At the r²SCAN level, LuGaO3 (P63/mmc) shows a Bader volume averaged over Lu sites of 11.5 Å³, a Bader volume averaged over Ga sites of 8.3 Å³ and a Bader volume averaged over O sites of 13.3 Å³.